DFT results

KLiBe2Sb2 (P-3m1); PET-OMAD-S+D3(BJ) (machine-learned potential); elastic tensor component C44 21.67 GPa; Poisson's ratio from the Hill-averaged bulk and shear moduli 0.244; aggregate compressional wave velocity VP 4.404 km/s; transverse wave speed cT in a polycrystalline solid 2.562 km/s; elastic-constant Debye temperature TD 312.0 K
Sc3Hf2ZrIr6 (C2/m, No. 12); HISS; theoretical band gap Eg 0.00 eV
BaSr2S3 (P-3m1); r2SCAN meta-GGA; formation energy -2.46 eV per atom
Mg2C3 (Pnnm, No. 58), +4.5% shear deformation between [001] and [010]; HSE06 hybrid DFT; theoretical band gap Eg 2.47 eV